First-principles data

Within r2SCAN, cubic Ag3KS2 in Fd-3m, cubic (remark: has imaginary modes) is found to have a highest polar longitudinal frequency of 318 cm-1.
Within r2SCAN and r2SCAN+rVV10, Ge4Te3Se in R3m is found to have a highest polar longitudinal frequency of 184 cm-1.
Within r2SCAN, monoclinic NiP2 in C2/c is found to have a highest polar longitudinal frequency of 424 cm-1.
Within r2SCAN+U and HSE06, tetragonal SnCrBiO6 in P42nm, tetragonal is found to have a highest polar longitudinal frequency of 712 cm-1.
trigonal Ag2BaF6 in P-31m, trigonal was studied in PBEsol+U, where its highest polar longitudinal frequency equals 464 cm-1.
rhombohedral Al6Ge5 in R-3c, rhombohedral was studied in r2SCAN, where its highest polar longitudinal frequency equals 348 cm-1.
Within r2SCAN, tetragonal dizinc stannate (Zn2SnO4) in P4122, tetragonal is found to have a highest polar longitudinal frequency of 657 cm-1.
trigonal Ca2H3Br in P-3m1, trigonal was studied in r2SCAN, where its highest polar longitudinal frequency equals 1149 cm-1.
cubic caesium hexafluorocobaltate(IV) (Cs2CoF6) in Fm-3m, cubic was studied in r2SCAN+U and HSE06, where its highest polar longitudinal frequency equals 659 cm-1.
hexagonal V3Ca5O13 in P63/m, hexagonal was studied in r2SCAN and HSE06, where its highest polar longitudinal frequency equals 938 cm-1.
LiClO4·H2O in C2/c was studied in r2SCAN, where its highest polar longitudinal frequency equals 3706 cm-1.
Within r2SCAN, cubic GeAs4S8 in F-43m, cubic is found to have a highest polar longitudinal frequency of 388 cm-1.
Within r2SCAN+U and HSE06, ZnMnSn2O6 in R3 is found to have a highest polar longitudinal frequency of 654 cm-1.
Within r2SCAN+U and HSE06, triclinic Mn2P3O11 in P-1, triclinic is found to have a highest polar longitudinal frequency of 1277 cm-1.
Sr2FeSbO6 in I4/m was studied in r2SCAN+U and HSE06 (remark: has imaginary modes), where its highest polar longitudinal frequency equals 751 cm-1.
Y2MgCoO6 in P21/c was studied in r2SCAN+U and HSE06, where its highest polar longitudinal frequency equals 716 cm-1.
orthorhombic AlGaO3 in Pna21, orthorhombic was studied in r2SCAN, where its highest polar longitudinal frequency equals 852 cm-1.
orthorhombic HfLa2O5 in Cmcm, orthorhombic was studied in r2SCAN, where its highest polar longitudinal frequency equals 719 cm-1.
tetragonal Y2VO8P in I-4m2, tetragonal was studied in r2SCAN, where its highest polar longitudinal frequency equals 1104 cm-1.
Ni3Cr2O8 in C2221 was studied in PBEsol+U, where its highest polar longitudinal frequency equals 878 cm-1.
Within r2SCAN, orthorhombic Zr3Sr5F22 in P21212, orthorhombic is found to have a highest polar longitudinal frequency of 558 cm-1.
Hf2N2Se in P63/mmc was studied in r2SCAN, where its highest polar longitudinal frequency equals 665 cm-1.
Within r2SCAN+rVV10 and PBEsol+U, orthorhombic FeAs2O in Pmc21, orthorhombic is found to have a highest polar longitudinal frequency of 562 cm-1.
orthorhombic MnY2Ge4O12 in Cmme, orthorhombic was studied in r2SCAN+U and HSE06, where its highest polar longitudinal frequency equals 881 cm-1.
BaNi3FeO8 in C2/m was studied in r2SCAN+U and PBEsol+U, where its highest polar longitudinal frequency equals 654 cm-1.
Within r2SCAN, tetragonal strontium dioxide (SrO2) in I4/mmm, tetragonal is found to have a highest polar longitudinal frequency of 401 cm-1.
X1-lutetium monosilicate was studied in r2SCAN, where its highest polar longitudinal frequency equals 1052 cm-1.
GeSi2As3 in C2/m was studied in r2SCAN and r2SCAN+rVV10, where its highest polar longitudinal frequency equals 448 cm-1.
tetragonal TaRuZnO6 in P42nm, tetragonal was studied in r2SCAN and HSE06, where its highest polar longitudinal frequency equals 848 cm-1.
rhombohedral KH3F4 in R-3c, rhombohedral was studied in r2SCAN, where its highest polar longitudinal frequency equals 3011 cm-1.
Within r2SCAN, α-sodium vanadium trioxide is found to have a highest polar longitudinal frequency of 1027 cm-1.
epsilon-InSe in P-6m2 was studied in r2SCAN and r2SCAN+rVV10, where its highest polar longitudinal frequency equals 213 cm-1.